According to RPBE, Cl replacing Ni at the (101) twin boundary in NiSi with the MnP structure (one solute atom per 1.01 nm²) (remark: not checked against measurements; the solute relaxes over 1 Å off that site) has an energy change on moving the solute from a substitutional site in bulk NiSi to the most stable segregation site of -2.42 eV.